r2SCAN molecular dynamics predicts that the recoil ejection of Si from the surface of bare C54-TiSi2(001) (kick 25° from the outward normal at a random open azimuth to the Si atom, which has 4 Si-Ti and 3 Si-Si bonds to the surface and is outermost, 1.57 nm² cell at 0 K, one trajectory after a recoil of 8.072 eV) has a m(Si) within the atomic spheres at t = 8.53 fs of 0.00 μ_B, a m(Si) within the atomic spheres at t = 16.09 fs of 0.00 μ_B, a m(Si) within the atomic spheres at t = 23.94 fs of 0.00 μ_B, a m(Si) within the atomic spheres at t = 32.19 fs of 0.00 μ_B, a m(Si) within the atomic spheres at t = 42.73 fs of 0.37 μ_B and a m(Si) within the atomic spheres at t = 54.36 fs of 0.48 μ_B.